crystal	symmetry	theory	ion-clamped dielectric constant
(NH₄)₆Sb₄(SO₄)₃F₁₂	P3, no. 143	HSE06	2.35